Task: estimate the MACE-MPA-0 (machine-learned potential) result for Co$_{4}$NiSi$_{10}$ in Immm (+1.6% biaxial strain parallel to (001), zero out-of-plane strain).
Answer: energy relative to the unstrained cell 8.709 meV/atom and mean in-plane stress, positive in tension 6.328 GPa